Simulation summary

HfO2 (Pca21, #29), N–Mg defect pair (N_O–Mg_Hf), charge +2, spin 1/2, on the O site with 3 Hf at a mean 2.10 Å, about C1 symmetry, nucleus: Hf with 6 O at 2.05 to 2.22 Å and 1 N at 2.31 Å, 2.31 Å from the atom with the most spin
functional: r²SCAN on HSE06 geometries
remark: the electron may be partly the host's own
integrated spin magnetization in the atom's Voronoi volume: 0.006 electrons